DFT results

| Compound | Space group | Case | Method | Result |
|---|---|---|---|---|
| (1 0 1) Hf2Ge surface | #140 | t_film = 8.2 Å | DFT (PBEsol) | γ_surf 2.20 J/m^2 |
| Cd8Te3Se4S | #8 | - | HSE06 hybrid DFT | hole effective mass (harmonic mean over directions) 0.307 m0; enthalpy of mixing ΔH_mix from the Pmc21 end members Cd2SeS and Cd2TeSe 11.44 meV/atom |
| LaCuPdSb2 | #67 | point defect Si_Sb (4-fold site), 1-in-12 replacement | DFT (PBEsol) | DOS within ~0.4 eV of E_F 0.416 states/eV per atom |
| (11-20) VZrCN surface | #166 | t_film = 7.7 Å | MACE-MPA-0 (machine-learned potential) | γ_surf 2.08 J/m^2 |
| TiMo7 | #123 | point defect V_Mo (q = 0) (site 4 of 4), Ti-rich limit, 32-atom supercell | DFT (PBEsol) | formation energy E_f 3.48 eV |
| Ba2Ag4InSn3 | P-4m2 | neutral Ag vacancy (site 2 of 3), 30-atom cell | HSE06 hybrid DFT | DOS within ~0.4 eV of E_F 0.466 states/eV per atom |
| ScCo3B2 | #191 | point defect Mg_Sc, 1-in-6 replacement | r2SCAN meta-GGA | substitution energy 1.81 eV |
| (0 0 1) LaCrS3 surface | #62 | t_film = 19.4 Å | HSE06 hybrid DFT | electron affinity (EA) 4.09 eV |
| PbSn2HgTe4 | #47 | - | r2SCAN meta-GGA | volume per atom 31.9 A^3/atom |
| (11-20) BaSrPdGa surface | #160 | t_film = 8.9 Å | DFT (PBEsol) | E_vac − E_F 2.89 eV |
| Hf2Zr2TiSe10 | P3m1 | neutral Ti-on-Hf antisite (site 1 of 2), 45-atom cell | HSE06+D3(BJ) | calculated widest band gap in the vicinity of the Fermi level 0.714 eV; calculated occupied-unoccupied gap 0.714 eV |
| Sc2Te3 | P-1 | - | r2SCAN meta-GGA | calculated widest band gap in the vicinity of the Fermi level 0.482 eV; calculated occupied-unoccupied gap 0.482 eV |
| Sc3Hf5P8 | R-3m | - | r2SCAN meta-GGA | formation enthalpy -1.53 eV/atom |
| (1 0 0) Cs2CuAuI6 surface | #139 | t_film = 8.1 Å | HSE06 hybrid DFT | electron affinity (EA) 4.73 eV |
| ScNi | - | (110)-oriented film, roughly 9 Å in thickness, outermost Ni sites occupied by Pd | BEEF-vdW | DOS within ~0.2 eV of E_F 0.705 states/eV per atom |
| SrIn2SnO6 | #146 | point defect In_Sn (q = 0), 40-atom host supercell | DFT-LDA | net spin magnetisation per cell 0.998 Bohr magnetons; largest atomic spin magnetic moment 0.141 Bohr magnetons |